First-principles data

α-cristobalite SiO2(101) with 4.9 single silanols per nm², reaction O-H* + Mn(MeCp)(CO)3 → O-Mn(CO)3* + MeCpH (first ligand exchange), 1.63 nm² cell / transition-state theory on HSE06-D3(BJ)//r2SCAN+rVV10 (remark: r2SCAN+rVV10 missed its lab check on barriers; a higher saddle may lie on the way; the products lie above the transition state) / log10 of the surface reaction rate constant in s⁻¹, starting from the adsorbed state, at 100 °C -14.3 / log10 of the surface reaction rate constant in s⁻¹, starting from the adsorbed state, at 200 °C -8.4 / log10 of the surface reaction rate constant in s⁻¹, starting from the adsorbed state, at 300 °C -4.6 / log10 of the surface reaction rate constant in s⁻¹, starting from the adsorbed state, at 400 °C -1.9
HfF₄(1̄11) facet, ligand transfer F* + AlCl(CH3)2 → Cl* + AlF(CH3)2, which hands Cl to a top Hf atom (originally bonded to 6 F), 1.78 nm² cell / transition-state theory on r2SCAN+rVV10 (remark: this method missed its lab check on barriers; a higher saddle may lie on the way; a lower path may exist; the products lie above the transition state) / log10 of the surface reaction rate constant in s⁻¹ at 150 °C, from the adsorbed state 10.6 / log10 of the surface reaction rate constant in s⁻¹ at 250 °C, from the adsorbed state 10.9 / log10 of the surface reaction rate constant in s⁻¹ at 350 °C, from the adsorbed state 11.1
bare wurtzite ZnO(10-10), reaction AlCl3 → AlCl2* + Cl* (dissociative adsorption), 1.34 nm² cell / transition-state theory on RPBE//r2SCAN+rVV10 (remark: r2SCAN+rVV10 missed its lab check on barriers) / base-10 logarithm of the forward reaction rate constant (s⁻¹) from the adsorbed complex at 100 °C 10.4 / base-10 logarithm of the forward reaction rate constant (s⁻¹) from the adsorbed complex at 200 °C 10.9 / base-10 logarithm of the forward reaction rate constant (s⁻¹) from the adsorbed complex at 300 °C 11.3 / base-10 logarithm of the forward reaction rate constant (s⁻¹) from the adsorbed complex at 400 °C 11.5
(0001) surface of β-Si₃N₄ covered with NH₂ (6.0 nm⁻²) and NH (6.0 nm⁻²), reaction N-H* + SnMe(NMe2)3 → N-SnMe(NMe2)2* + HNMe2 (first ligand exchange), 1.50 nm² cell / transition-state theory on HSE06-D3(BJ)//r2SCAN+rVV10 (remark: r2SCAN+rVV10 missed its lab check on barriers) / base-10 logarithm of the forward reaction rate constant (s⁻¹) from the adsorbed complex at 100 °C 2.1 / base-10 logarithm of the forward reaction rate constant (s⁻¹) from the adsorbed complex at 200 °C 4.2 / base-10 logarithm of the forward reaction rate constant (s⁻¹) from the adsorbed complex at 300 °C 5.5 / base-10 logarithm of the forward reaction rate constant (s⁻¹) from the adsorbed complex at 400 °C 6.5
Si(111), with one F on each top Si atom, etch step (*Si)3Si• + PF5(g) → (*Si)3SiF + PF4(g) (the dangling bond taking F from PF5), 1.15 nm² cell / transition-state theory on rev-vdW-DF2//r2SCAN+rVV10 (remark: r2SCAN+rVV10 missed its lab check on barriers; semilocal DFT tends to lower or remove radicals' barriers) / log10 of the surface reaction rate constant in s⁻¹ at 25 °C, from the adsorbed state 0.0 / log10 of the surface reaction rate constant in s⁻¹ at 250 °C, from the adsorbed state 5.1
hydroxylated α-Al₂O₃(0001) with 15.3 bridging OH per nm², reaction O-H* + SiHMe(OEt)2 → O-SiHMe(OEt)* + EtOH (first ligand exchange), 1.37 nm² cell / transition-state theory on rev-vdW-DF2//r2SCAN+rVV10 (remark: r2SCAN+rVV10 missed its lab check on barriers; a higher saddle may lie on the way) / base-10 logarithm of the forward reaction rate constant (s⁻¹) from the adsorbed complex at 100 °C 1.1 / base-10 logarithm of the forward reaction rate constant (s⁻¹) from the adsorbed complex at 200 °C 3.4 / base-10 logarithm of the forward reaction rate constant (s⁻¹) from the adsorbed complex at 300 °C 4.9 / base-10 logarithm of the forward reaction rate constant (s⁻¹) from the adsorbed complex at 400 °C 5.9
m-ZrO₂(1̄11) surface, adsorbate-free, reaction N2H4 → NHNH2* + H* (dissociative adsorption), 1.33 nm² cell / transition-state theory on RPBE//r2SCAN+rVV10 (remark: r2SCAN+rVV10 missed its lab check on barriers; a higher saddle may lie on the way) / base-10 logarithm of the forward reaction rate constant (s⁻¹) from the adsorbed complex at 100 °C 3.4 / base-10 logarithm of the forward reaction rate constant (s⁻¹) from the adsorbed complex at 200 °C 5.4 / base-10 logarithm of the forward reaction rate constant (s⁻¹) from the adsorbed complex at 300 °C 6.7 / base-10 logarithm of the forward reaction rate constant (s⁻¹) from the adsorbed complex at 400 °C 7.7
a-HfO₂ surface with an areal OH density of 6.7 × 10¹⁴ cm⁻², reaction O-ZrCl3* + H2O → O-ZrCl2(OH)* + HCl (co-reactant's ligand exchange; following O-H* + ZrCl4 → O-ZrCl3* + HCl; the grafted Zr is bonded to one O and one OH of the surface), 1.19 nm² cell / transition-state theory on r2SCAN+rVV10 (remark: this method missed its lab check on barriers; a higher saddle may lie on the way; one patch of a glass that a learned potential made; the barrier may be largely the molecule's release from another site; the products lie above the transition state; the saddle may be that of another motion) / base-10 logarithm of the forward reaction rate constant (s⁻¹) from the adsorbed complex at 400 °C 7.6